formula  space group  method  bulk modulus B0 [GPa]
monoclinic Sc3Te4  C2/m, monoclinic  r2SCAN+rVV10  50